Mo4Be3B5(10-12) (P63/mmc, #194) was studied in LDA, where its surface energy equals 3.10 J m-2.
The (100) surface of Al4GeP3 (P-4m2) was studied in GGA-PBEsol, where its surface energy equals 0.89 J m-2.